Task: estimate the r2SCAN meta-GGA result for a neutral hafnium vacancy in HfTa<sub>2</sub>NbC<sub>4</sub> in No. 12 (32-atom cell, from the pure elements).
Answer: energy of formation 5.24 eV

Task: estimate the vdW-DF result for the (100) Sn<sub>2</sub>SSe surface in No. 31 (8.2 Å film).
Answer: electron affinity (EA) 4.12 eV

Q: What does r2SCAN meta-GGA give for LaPt2Si2 in Cmme?
A: The density of states N(E) averaged over approximately E<sub>F</sub> ± 0.4 eV is 0.457 states/eV per atom.

Q: What does HSE06@PBE give for the (010) GeSi<sub>2</sub>N<sub>4</sub> surface in No. 11 (7.5 Å film)?
A: The electron affinity (EA) is 4.52 eV.

Q: What does DFT (PBE) give for Sr<sub>2</sub>CaMgC<sub>4</sub>O<sub>12</sub> in No. 6 (remark: doubtful)?
A: The m<sub>h</sub>* (harmonic average over directions) is 2.880 m₀.

Q: What does DFT (PBEsol) give for Al<sub>2</sub>FeCo<sub>3</sub> in No. 164?
A: The density ρ is 7.111 g/cc, the mean NN distance is 2.418 Å, the lattice parameter a is 3.975 Å, the lattice constant c is 4.890 Å, the mean interatomic distance between iron and its 8 nearest neighbouring atoms is 2.433 Å and the mean interatomic distance between aluminum and its 8 nearest neighbouring atoms is 2.440 Å.

Task: estimate the DFT (PBEsol) result for the (001) ZrTi<sub>4</sub>N<sub>5</sub> surface in No. 87 (6.5 Å film).
Answer: work function Φ 2.87 eV

Task: estimate the DFT (PBEsol) result for a (001) film of In (about 7 Å thick, with Fe for the outermost In) (remark: doubtful).
Answer: density of states N(E) averaged over approximately E<sub>F</sub> ± 0.2 eV 0.906 states/eV per atom